DFT results

a-InGaZnO4 obtained at a quenching rate of 3 K ps⁻¹, In atom (bonded to 6 O; 3.71 Å from the defect) at interstitial H (charge -1; as H on metal; nearest metals In at 1.9 Å, In at 2.0 Å, Ga at 2.7 Å, Ga at 2.8 Å and Zn at 3.0 Å); r²SCAN (remark: not checked against measurements; a learned potential made the glass; usually not the lowest form at this charge; without the cell's charged background, about 0.2 eV higher per unit of positive charge; with the core hole its sign may differ); In 1s XPS binding energy shift (initial-state approximation) referenced to the mean of all In sites in the defect-free film: -0.02 eV; ΔEB(In 1s, initial state) with respect to the same site in the defect-free cell: -0.06 eV